{"formula": "CaO₁₂Ti₄Y₃", "sg": "P1, No. 1", "xc": "r2SCAN+U", "average volume per atom [Å³ per atom]": 11.6}
{"formula": "AuBaGaMg₂", "sg": "I4mm, No. 107", "xc": "r2SCAN", "main component Vzz of the EFG tensor at Au [×10²¹ V/m²]": -14.8, "electric field gradient asymmetry η at the gold nucleus": 0.00, "abs(CQ) for Au [MHz]": 196, "Au NQR frequency ν_NQR (highest line) [MHz]": 97.8}
{"formula": "Co₂CrTi₃", "sg": "Cmmm, No. 65", "xc": "r2SCAN+SOC", "magnetic anisotropy energy density [MJ/m³]": 0.057, "MCA energy [meV per magnetic atom]": 0.0097, "μ₀H_K [T]": 0.46}
{"formula": "FeRhSi", "sg": "P4/nmm, No. 129", "xc": "r2SCAN+SOC", "magnetic anisotropy energy density [MJ/m³]": -0.093, "MCA energy [meV per magnetic atom]": -0.022}
{"formula": "rock-salt lithium chloride", "sg": "Fm3̄m, No. 225", "xc": "SCAN", "bulk elastic modulus [GPa]": 36, "measured": "bulk modulus 29.8 GPa"}
{"formula": "CrNiRhRu", "sg": "Pmmm, No. 47", "xc": "r2SCAN+SOC", "Ru orbital moment for magnetization along the b axis [μB]": 0.077, "Rh orbital moment for magnetization along the b axis [μB]": 0.054}
{"formula": "AuCo₂Y₃", "sg": "P4/mmm, No. 123", "case": "197Au Mössbauer spectrum", "xc": "r2SCAN", "Au Mössbauer ΔEQ [mm/s]": -2.17, "main component Vzz of the EFG tensor at Au [×10²¹ V/m²]": -20.4, "electric field gradient asymmetry η at the gold nucleus": 0.00}
{"formula": "CoIn₂Mg", "sg": "Cmcm, No. 63", "xc": "r2SCAN", "spin-wave stiffness coefficient [meV Å²]": 556, "exchange constant A [pJ/m]": 2.9}
{"formula": "Cl₁₀La₆Tc", "sg": "P1, No. 1", "xc": "r2SCAN+rVV10", "E_above_hull [meV per atom]": 2, "cohesive energy per atom [eV per atom]": 4.93, "D_calc [g/cc]": 4.29}
{"formula": "PtO", "sg": "P42/mmc", "xc": "HSE06+SOC", "intrinsic thermopower at 600 K with a scattering rate proportional to the density of states [μV K⁻¹]": 755, "intrinsic thermopower at 900 K with a scattering rate proportional to the density of states [μV K⁻¹]": 475}
{"formula": "MoO₇TeZn₂", "sg": "P2₁, No. 4", "case": "holes", "xc": "r2SCAN+SOC", "remark": "The holes are so heavy that they may hop rather than move in bands, which the calculation assumes", "maximum PF/τ at 300 K [×10¹⁰ W/(m K² s)]": 10, "maximum PF/τ at 600 K [×10¹⁰ W/(m K² s)]": 11, "maximum PF/τ at 900 K [×10¹⁰ W/(m K² s)]": 11}
{"formula": "Mo₂Se₄Te₂W", "sg": "P3m1, No. 156", "case": "holes", "xc": "HSE06+SOC", "maximum PF/τ at 300 K [×10¹⁰ W/(m K² s)]": 10, "maximum PF/τ at 600 K [×10¹⁰ W/(m K² s)]": 16, "maximum PF/τ at 900 K [×10¹⁰ W/(m K² s)]": 20}
{"formula": "AsCsEuS₃", "sg": "P2₁/c, No. 14", "xc": "r2SCAN+U", "Curie-Weiss temperature θCW [K]": 1.4}
{"formula": "AsBaFZn", "sg": "P4/nmm, No. 129", "case": "K incorporated on the Ba sublattice, in the growth that favours it most", "xc": "r2SCAN with HSE06 band edges", "defect formation energy at mid-gap [eV]": 0.07}
{"formula": "AuLa₅Se₄", "sg": "Immm, No. 71", "case": "197Au Mössbauer spectrum", "xc": "r2SCAN+rVV10", "Au Mössbauer ΔEQ [mm/s]": -2.65, "main component Vzz of the EFG tensor at Au [×10²¹ V/m²]": -23.4, "electric field gradient asymmetry η at the gold nucleus": 0.67}
{"formula": "LaMnN₃", "sg": "Cmcm, No. 63", "xc": "r2SCAN shifted to the HSE06 gap", "α at 589 nm (direct transitions only) [per μm]": 47}
{"formula": "m-zirconium(IV) oxide", "case": "defect pair of N incorporated on the O sublattice and Ca incorporated on the Zr sublattice", "xc": "HSE06", "remark": "the host may rearrange around Ca_Zr(0); the host may rearrange around N_O(+3)", "binding energy Eb (isolated defects minus complex) for (Ca_Zr-N_O)³⁺ from Ca_Zr⁰ + N_O³⁺ [eV]": 2.62}
{"formula": "Pb3Po2Br2", "sg": "C2/m", "xc": "r2SCAN+rVV10 shifted to the HSE06 gap", "α at 589 nm (direct transitions only) [per μm]": 25, "limiting efficiency of a 0.5-micrometre-thick solar cell based on the direct absorption spectrum [%]": 26.8}
{"formula": "AuBHf", "sg": "Cmcm, No. 63", "case": "197Au Mössbauer spectrum", "xc": "r2SCAN", "Au Mössbauer ΔEQ [mm/s]": -1.06, "main component Vzz of the EFG tensor at Au [×10²¹ V/m²]": -9.72, "electric field gradient asymmetry η at the gold nucleus": 0.39}
{"formula": "gadolinium hafnate", "sg": "C2/m, No. 12", "xc": "r2SCAN+SOC", "Gd orbital moment for magnetization along [104] [μB]": 0.015, "Gd orbital moment for magnetization along the b axis [μB]": 0.015}
{"formula": "MgCoMn3O8", "sg": "Cm", "xc": "HSE06", "largest magnitude of the magnetisation integrated over one Mn-centred atomic sphere [μB]": 2.65, "largest magnitude of the magnetisation integrated over one Co-centred atomic sphere [μB]": 2.60}
{"formula": "CuNb3O8", "sg": "P21/c", "case": "W on Nb's site, site 4e at 0.25 0.75 0.42", "xc": "HSE06", "remark": "further charges may be stable", "(0/+) defect level above the top of the valence band [eV]": 1.26, "(0/+) defect level below the bottom of the conduction band [eV]": 0.52, "(−/0) defect level above the top of the valence band [eV]": 1.46, "(−/0) defect level below the bottom of the conduction band [eV]": 0.32}
{"formula": "Au₂MgPt", "sg": "P4/mmm, No. 123", "xc": "r2SCAN", "energy width ΔE of the hyperbolic window [eV]": 0.00}
{"formula": "HfPd6Au2", "sg": "P42/mnm", "case": "197Au Mössbauer spectrum", "xc": "r2SCAN", "Au Mössbauer ΔEQ [mm/s]": -1.11, "main component Vzz of the EFG tensor at Au [×10²¹ V/m²]": -10.4, "electric field gradient asymmetry η at the gold nucleus": 0.01}